DFT results

Compound  Functional  Remark  Shortest distance to an Cu atom at the transition state of the lowest-barrier hop [Å]  Vertical distance above the clean surface's outermost atom at the saddle of the minimum-barrier hop [Å]  Bader charge at the saddle point of the lowest-barrier hop [e]  Adatom spin moment magnitude (Hirshfeld) at the lowest-barrier hopping saddle point [μ_B]
individual Re atom on the (110) surface of Cu  r²SCAN+rVV10  functionals disagree on its spin  2.43  1.00  0.01  2.98